First-principles data

formula  space group  case  method  remark  result
zinc-blende GaAs  -  molybdenum-for-gallium substitution, 1 in 16  r²SCAN  -  substitutional energy 2.79 eV
NiCuZnAl  F-43m, #216  (110) facet, 8.2 Å film  PET-OMat-S (machine-learned potential)  -  surface energy σ 1.31 J/m²
Mg2Cd3S4Se  R3m, #160  -  HSE12s  -  calculated smallest valence-to-conduction band gap at the same k-point 2.213 eV
FrZnAs  P-6m2, #187  (11-20) facet, 4.2 Å film  HSE  -  calculated smallest valence-to-conduction band gap at the same k-point 1.621 eV
Ca2PbBr6  P-31m, #162  -  LDA  doubtful: it includes the strain energy of another functional's geometry  formation enthalpy -1.96 eV/atom
InGaP2  P4/mmm, #123  -  GGA-PBEsol  -  atomic volume 18.5 Å³/atom
InAlAsSb  P3m1, #156  (11-20) facet, 4.3 Å film  HLE16  -  electron affinity χ 4.20 eV
Cd5Zn2S7  Cm, #8  neutral sulfur vacancy (site 4 of 7), 28-atom cell  PBE0  -  calculated width of the largest electronic gap close to E_F 2.873 eV; calculated highest occupied to lowest unoccupied eigenvalue gap 2.873 eV